Calculated properties

Q: What does r²SCAN give for trigonal TaVSn2S6TeSe (P3m1) (biaxially strained by +2.4% in the (0001) plane)?
A: The density of electronic states g(E) within roughly 0.4 eV on either side of the Fermi level is 0.327 states/eV per atom, the spin polarization around the Fermi energy is 42.85 % and the maximum site-projected spin moment is 1.463 Bohr magnetons.

Task: estimate the GGA-PBEsol result for trigonal Co3Ni4Ge4 (P3m1) (+1% biaxial strain in (11-20), no Poisson relaxation).
Answer: density of electronic states g(E) within roughly 0.4 eV on either side of the Fermi level 0.865 states/eV per atom, ΔE vs. the undeformed cell 3.025 meV per atom and average in-plane stress (tensile positive) 3.932 GPa

Task: estimate the rSCAN result for trigonal CoAgGa (P3m1) (nonmagnetic calculation).
Answer: density of electronic states g(E) within roughly 0.4 eV on either side of the Fermi level 0.850 states/eV per atom and E − E(FM start) 323.2 meV per Co atom

Task: estimate the LDA result for trigonal Co2Ni2Cu4Al7 (P3m1) (biaxially strained by -3.6% in the (0001) plane).
Answer: density of electronic states g(E) within roughly 0.4 eV on either side of the Fermi level 0.680 states/eV per atom, spin polarization around the Fermi energy -42.22 % and maximum site-projected spin moment 1.191 Bohr magnetons

Q: What does r²SCAN+D3(BJ) give for Na9Sn4 (Cmcm) (+4.5% shear strain between [010] and [001])?
A: The density of electronic states g(E) within roughly 0.4 eV on either side of the Fermi level is 0.284 states/eV per atom.

Task: estimate the RPBE result for orthorhombic ZrTaTi6Si8 (Pmm2).
Answer: density of electronic states g(E) within roughly 0.4 eV on either side of the Fermi level 0.605 states/eV per atom

Q: What does r²SCAN give for trigonal TiMo4Cr3N8 (P3m1) (under 2 GPa)?
A: The density of electronic states g(E) within roughly 0.4 eV on either side of the Fermi level is 0.533 states/eV per atom.

Task: estimate the LDA result for La2ScTl9 (P-3m1).
Answer: density of electronic states g(E) within roughly 0.4 eV on either side of the Fermi level 0.534 states/eV per atom

Task: estimate the LDA result for HfZr2NbO8 (P-4m2) (+1.5% biaxial strain in the (001) plane) (remark: doubtful: the average over energy may be far from the value at the Fermi level itself, and can even change the other way).
Answer: density of electronic states g(E) within roughly 0.4 eV on either side of the Fermi level 0.252 states/eV per atom

Task: estimate the LDA result for trigonal Zr2Se3Te (P-3m1).
Answer: density of electronic states g(E) within roughly 0.4 eV on either side of the Fermi level 0.238 states/eV per atom

Task: estimate the LDA result for trigonal WMoN2 (P3m1) (P3m1-ordered, unlike-pair fraction 12%).
Answer: density of electronic states g(E) within roughly 0.4 eV on either side of the Fermi level 0.364 states/eV per atom

Q: What does PW91 give for ZrTiMo4N6 (P-3m1)?
A: The density of electronic states g(E) within roughly 0.4 eV on either side of the Fermi level is 0.390 states/eV per atom.

Q: What does r²SCAN give for hexagonal Ti6AlSiC4 (P-6m2) (biaxially strained by -2.25% in the (0001) plane)?
A: The density of electronic states g(E) within roughly 0.4 eV on either side of the Fermi level is 0.304 states/eV per atom.

Task: estimate the r²SCAN result for tetragonal Ca3Cu2O4Cl2 (I4/mmm) (-2.4% strain applied along the [001] axis).
Answer: density of electronic states g(E) within roughly 0.4 eV on either side of the Fermi level 0.140 states/eV per atom, ΔE vs. the undeformed cell 1.349 meV per atom and longitudinal stress in uniaxial tension (+) or compression (−) -1.423 GPa

Task: estimate the PBEsol+D3(BJ) result for monoclinic Sn2Te3S (Cm) (biaxially strained by +3% in the (010) plane).
Answer: density of electronic states g(E) within roughly 0.4 eV on either side of the Fermi level 0.412 states/eV per atom

Q: What does GGA-PBE give for Sb5AlP6 (Pm)?
A: The density of electronic states g(E) within roughly 0.4 eV on either side of the Fermi level is 0.192 states/eV per atom.

Q: What does PBE+D3(BJ) give for CaMg (R-3m) (C2/m order)?
A: The density of electronic states g(E) within roughly 0.4 eV on either side of the Fermi level is 0.901 states/eV per atom and the E − E(R-3m ordering) is 0.352 meV per atom.

Task: estimate the LAK result for orthorhombic AlB3As4 (Imm2).
Answer: density of electronic states g(E) within roughly 0.4 eV on either side of the Fermi level 0.130 states/eV per atom

Task: estimate the GGA-PBEsol result for monoclinic WNb2SnS8 (C2/m) (with the lattice vectors of WTi2SnS8).
Answer: density of electronic states g(E) within roughly 0.4 eV on either side of the Fermi level 0.400 states/eV per atom

Q: What does optB86b-vdW give for monoclinic Th2Sb2SeS (P21/m) (under 3 GPa)?
A: The density of electronic states g(E) within roughly 0.4 eV on either side of the Fermi level is 0.580 states/eV per atom.

Task: estimate the GFN1-xTB (tight binding) result for trigonal W2MoReS8 (P3m1) (biaxially strained by -1.6% in the (0001) plane) (remark: doubtful: it relaxed to a cell whose proportions differ from the given one's by over 8%).
Answer: density of electronic states g(E) within roughly 0.4 eV on either side of the Fermi level 0.235 states/eV per atom, ΔE vs. the undeformed cell 6.169 meV per atom and average in-plane stress (tensile positive) -3.510 GPa

Q: What does PBE+D3(BJ) give for hexagonal NbW3S8 (P-6m2) (biaxially strained by -3% in the (0001) plane)?
A: The density of electronic states g(E) within roughly 0.4 eV on either side of the Fermi level is 0.197 states/eV per atom, the ΔE vs. the undeformed cell is 30.61 meV per atom and the average in-plane stress (tensile positive) is -9.589 GPa.

Q: What does GGA-PBEsol give for hexagonal Zn3O2Se (P-6m2) (under 5 GPa)?
A: The density of electronic states g(E) within roughly 0.4 eV on either side of the Fermi level is 0.126 states/eV per atom.

Task: estimate the LDA result for hexagonal Nb5MoN6 (P-6m2) (biaxially strained by -2% in the (0001) plane).
Answer: density of electronic states g(E) within roughly 0.4 eV on either side of the Fermi level 0.269 states/eV per atom, ΔE vs. the undeformed cell 20.66 meV per atom and average in-plane stress (tensile positive) -16.33 GPa

Task: estimate the r²SCAN+rVV10 result for monoclinic W3TaSe3Te5 (Pm).
Answer: density of electronic states g(E) within roughly 0.4 eV on either side of the Fermi level 0.289 states/eV per atom

Q: What does GGA-PBE give for 312 MAX phase Ti3C2Ge (biaxially strained by -2.4% in the (0001) plane)?
A: The density of electronic states g(E) within roughly 0.4 eV on either side of the Fermi level is 0.323 states/eV per atom, the ΔE vs. the undeformed cell is 18.80 meV per atom and the average in-plane stress (tensile positive) is -10.34 GPa.

Task: estimate the LDA result for hexagonal MnPtGe (P63/mmc) (ferromagnetic).
Answer: density of electronic states g(E) within roughly 0.4 eV on either side of the Fermi level 0.668 states/eV per atom, spin polarization around the Fermi energy -21.35 % and maximum site-projected spin moment 3.330 Bohr magnetons

Task: estimate the r²SCAN result for orthorhombic MnFe7B4 (Cmm2).
Answer: density of electronic states g(E) within roughly 0.4 eV on either side of the Fermi level 0.551 states/eV per atom, spin polarization around the Fermi energy -20.77 % and maximum site-projected spin moment 2.403 Bohr magnetons

Task: estimate the GGA-PBE result for monoclinic TaMo5N6 (C2/m).
Answer: density of electronic states g(E) within roughly 0.4 eV on either side of the Fermi level 0.410 states/eV per atom

Task: estimate the r²SCAN result for Co5Pd3Si2Ge2 (Pmm2) (at 4.5 GPa).
Answer: density of electronic states g(E) within roughly 0.4 eV on either side of the Fermi level 0.589 states/eV per atom, spin polarization around the Fermi energy -11.57 % and maximum site-projected spin moment 1.359 Bohr magnetons

Q: What does GGA-PBE give for tetragonal RuCo2NiSi8 (P4/mmm) (under 8 GPa)?
A: The density of electronic states g(E) within roughly 0.4 eV on either side of the Fermi level is 0.337 states/eV per atom.

Task: estimate the rSCAN result for Nb2MnCo3 (P63/mmc).
Answer: density of electronic states g(E) within roughly 0.4 eV on either side of the Fermi level 1.186 states/eV per atom, spin polarization around the Fermi energy -3.99 % and maximum site-projected spin moment 2.312 Bohr magnetons